DFT results

Pb2FeNbO6 [Fm-3m]
functional: DFT (PBEsol)
remark: not the ground state
total magnetic moment per atom: 0.48 μB/atom

RuCrP [Pnma], +2.4% biaxial strain parallel to (001), zero out-of-plane strain
functional: DFT (r2SCAN)
total magnetic moment per atom: 0.00 μB/atom

Bi2CuFeAg2O8 [P-4]
functional: DFT (r2SCAN)
total magnetic moment per atom: 0.25 μB/atom

RhCo3Ag2 [Amm2]
functional: BEEF-vdW
total magnetic moment per atom: 1.00 μB/atom

Sn2Mn2Lu [I4/mmm], biaxial ε∥ = -4.5%, (100) plane
functional: DFT (PBEsol)
remark: not the ground state
total magnetic moment per atom: 0.00 μB/atom

GaCrCo2O6 [R3], biaxial ε∥ = +0.8%, (0001) plane
functional: vdW-DF-C09
total magnetic moment per atom: 0.30 μB/atom

MoNbF6 [Fm-3m]
functional: DFT (r2SCAN)
total magnetic moment per atom: 0.12 μB/atom

RuPt2CoFe6 [P4mm]
functional: DFT (PBEsol)
total magnetic moment per atom: 1.70 μB/atom

PdNiFe2 [P4/nmm]
functional: DFT (r2SCAN)
total magnetic moment per atom: 1.79 μB/atom

LiCo2Si [Fm-3m], using the Co2FeSi cell parameters
functional: DFT-LDA
total magnetic moment per atom: 0.00 μB/atom

VNbTi2O8 [P2/m]
functional: DFT (r2SCAN)
total magnetic moment per atom: 0.17 μB/atom

Cr2AuSe4 [Fd-3m]
functional: HSE03
total magnetic moment per atom: 0.82 μB/atom

Ni7Ag4 [C2/m], on the lattice of Pt7Ag4
functional: DFT (PBEsol)
total magnetic moment per atom: 0.35 μB/atom

Al4AgPt2Co [Pmmm]
functional: mBEEF
total magnetic moment per atom: 0.13 μB/atom

FeGe2 [P4/mmm], ↑↓↑↓ spin stacking of (100) planes
functional: AM05
total magnetic moment per atom: 0.00 μB/atom

UIr2Si2 [P4/nmm]
functional: DFT (r2SCAN)
remark: not the ground state; doubtful: the cell isn't fully relaxed
total magnetic moment per atom: 0.50 μB/atom